Calculated properties

[r2SCAN+rVV10] F/Nb(110) with 13.0 F atoms nm⁻² adsorbed on the originally clean surface, 0.92 nm² slab cell (remark: from a provisional projection): mean F-Nb ICOHP for added F bonded to 3 Nb = -2.17 eV, mean ICOBI per F–Nb bond, added F with 3 Nb neighbours = 0.23